Calculated properties

the gas-phase dissociative ionization e⁻ + c-C4F8 → c-C4F7 + F⁺ + 2 e⁻ (parent molecule: octafluorocyclobutane) was studied in ωB97M-V//ωB97X-D3(BJ), where its 0 K thermochemical threshold energy equals 22.30 eV.